Simulation summary

Q: What does r2SCAN meta-GGA give for Ba2CdAs2 [Pmmn]?
A: The crystal density is 5.42 g/cm^3 and the cohesive energy of the solid is 3.30 eV atom⁻¹.

Task: estimate the r2SCAN+rVV10 result for NbCuAgKSe4 [Ama2].
Answer: crystal density 4.75 g/cm^3, decomposition energy ΔEd (compound minus competing phases) 8 meV/atom and cohesive energy of the solid 4.00 eV atom⁻¹

Q: What does r2SCAN meta-GGA give for Os3Ce2Li [C2/m]?
A: The crystal density is 13.11 g/cm^3, the decomposition energy ΔEd (compound minus competing phases) is 79 meV/atom, the cohesive energy of the solid is 5.77 eV atom⁻¹ and the density of states at the Fermi level is 1.28 per eV per atom.

Q: What does r2SCAN meta-GGA give for Bi2Sn4Pt2Ir3 [P-3m1]?
A: The crystal density is 12.96 g/cm^3, the decomposition energy ΔEd (compound minus competing phases) is 32 meV/atom, the cohesive energy of the solid is 4.85 eV atom⁻¹ and the density of states at the Fermi level is 0.34 per eV per atom.

Q: What does r2SCAN+rVV10 give for Ge4Se3S [Pm]?
A: The crystal density is 5.04 g/cm^3, the decomposition energy ΔEd (compound minus competing phases) is 31 meV/atom and the cohesive energy of the solid is 3.65 eV atom⁻¹.

Task: estimate the r2SCAN meta-GGA result for CuNi2Sb2 [P-6m2].
Answer: crystal density 8.62 g/cm^3, decomposition energy ΔEd (compound minus competing phases) 299 meV/atom, cohesive energy of the solid 3.56 eV atom⁻¹ and density of states at the Fermi level 0.57 per eV per atom

Experiment gives Zn2GeO4 (R-3) a density of 4.823 g/cm³.
Task: estimate the r2SCAN meta-GGA result for tetragonal inverse spinel Zn2GeO4.
Answer: crystal density 6.11 g/cm^3, decomposition energy ΔEd (compound minus competing phases) -29 meV/atom and cohesive energy of the solid 4.35 eV atom⁻¹

Task: estimate the r2SCAN meta-GGA result for AlCu3LiSbO6 [P6322].
Answer: crystal density 5.56 g/cm^3, decomposition energy ΔEd (compound minus competing phases) 4 meV/atom and cohesive energy of the solid 4.68 eV atom⁻¹

Task: estimate the r2SCAN meta-GGA result for Be3ZnTe4 [I-42m].
Answer: crystal density 5.21 g/cm^3, decomposition energy ΔEd (compound minus competing phases) 10 meV/atom and cohesive energy of the solid 3.22 eV atom⁻¹

Task: estimate the r2SCAN meta-GGA result for CoTh3 [Pnma].
Answer: crystal density 11.62 g/cm^3, decomposition energy ΔEd (compound minus competing phases) 20 meV/atom, cohesive energy of the solid 5.71 eV atom⁻¹ and density of states at the Fermi level 1.17 per eV per atom

Task: estimate the r2SCAN meta-GGA result for Ta2Hf2C3 [C2/m].
Answer: crystal density 13.48 g/cm^3, decomposition energy ΔEd (compound minus competing phases) 39 meV/atom, cohesive energy of the solid 8.24 eV atom⁻¹ and density of states at the Fermi level 0.28 per eV per atom

Task: estimate the DFT (PBEsol) result for SnSc3B5 [P-6m2].
Answer: crystal density 4.73 g/cm^3, decomposition energy ΔEd (compound minus competing phases) 37 meV/atom and density of states at the Fermi level 0.38 per eV per atom